First-principles data

tetragonal SrCu$_{2}$O$_{2}$ [I4$_{1}$/amd, #141]; r2SCAN; crystal density 5.61 g/cm^3; energy above the convex hull of competing phases 22 meV/atom; E$_{coh}$ per atom 4.58 eV/atom; vs experiment: density = 5.54 g/cm³ (single crystal, X-ray density, X-ray diffraction)
tetragonal LaZrNb$_{8}$ [P4/nmm, #129]; PBE; crystal density 7.98 g/cm^3; energy above the convex hull of competing phases 36 meV/atom; E$_{coh}$ per atom 6.60 eV/atom; density of states at the Fermi energy 1.50 per eV per atom